First-principles data

ordered Y2ZnIn0.5Al0.5 [R-3m]
functional: r²SCAN
reflectivity at 450 nm: 55 %
reflectivity at 550 nm: 55 %
reflectivity at 633 nm: 55 %
reflectivity at 650 nm: 54 %

Pd9PtBi2 [P4/mmm]
functional: r²SCAN
reflectivity at 450 nm: 63 %
reflectivity at 550 nm: 66 %
reflectivity at 633 nm: 64 %
reflectivity at 650 nm: 64 %

C15 TmIr2
functional: r²SCAN
reflectivity at 450 nm: 66 %
reflectivity at 550 nm: 67 %
reflectivity at 633 nm: 66 %
reflectivity at 650 nm: 65 %

BaPtBr5 [C2/c]
functional: r2SCAN+rVV10
reflectivity at 450 nm: 20 %
reflectivity at 550 nm: 23 %
reflectivity at 633 nm: 33 %
reflectivity at 650 nm: 34 %

Y3PdIn3Si2 [P-62m]
functional: r²SCAN
reflectivity at 450 nm: 57 %
reflectivity at 550 nm: 46 %
reflectivity at 633 nm: 52 %
reflectivity at 650 nm: 52 %

SrIrIn4 [Cmcm]
functional: r²SCAN
reflectivity at 450 nm: 57 %
reflectivity at 550 nm: 61 %
reflectivity at 633 nm: 64 %
reflectivity at 650 nm: 64 %

Th3Ir2Ge4 [C2/m]
functional: r²SCAN
reflectivity at 450 nm: 47 %
reflectivity at 550 nm: 46 %
reflectivity at 633 nm: 47 %
reflectivity at 650 nm: 48 %

TiTa6Mo2 [C2/m]
functional: r²SCAN
reflectivity at 450 nm: 51 %
reflectivity at 550 nm: 50 %
reflectivity at 633 nm: 54 %
reflectivity at 650 nm: 56 %